- monoclinic HfO2 (P21/c), Mn on Hf's site, charge +1, spin 2, about C1 symmetry, nucleus: O with 1 Mn at 1.86 Å and 2 Hf at 2.08 Å, 1.86 Å from the atom with the most spin: PBEsol on HSE06 geometries (remark: the ground state is unsure) isotropic part of the ¹⁷O hyperfine tensor 0.02 MHz, anisotropic part b of the ¹⁷O hyperfine interaction (A∥ = a_iso + 2b) 2.77 MHz, electric quadrupole interaction constant eQV_zz/h of O-17 -4.02 MHz, ∫(ρ↑ − ρ↓) dV over the atom's Voronoi cell 0.023 electrons
- YF₃(010) surface, reaction Y* + F* + SiI4(g) → YI* + SiFI3(g) at a top Y atom (originally bonded to 8 F), 1.66 nm² slab cell: ωB97M-V//r²SCAN+rVV10 (remark: not checked against measurements) energy change on ligand uptake -0.46 eV
- surface decomposition of CH₂N* to HCN* + H* on the Si termination of TaSi₂(101̄2): r²SCAN+rVV10//rev-vdW-DF2 (remark: not checked against measurements; the surface itself rearranges) ΔE_r (each adsorbed species calculated separately) 0.20 eV
- amorphous InGaZnO4, In atom (bonded to 6 O; 3.17 Å from the defect) at interstitial H (charge -1; as H on metal; nearest metals Zn at 1.8 Å, In at 1.8 Å, In at 2.6 Å, In at 3.2 Å and Ga at 3.3 Å): r²SCAN (remark: such values missed their lab check, which had only other elements; a learned potential made the glass; usually not the lowest form at this charge; includes a lasting rearrangement of the glass) ¹¹⁵In quadrupole coupling C_Q (eQV_zz/h) 152 MHz, asymmetry parameter η of the electric field gradient tensor 0.62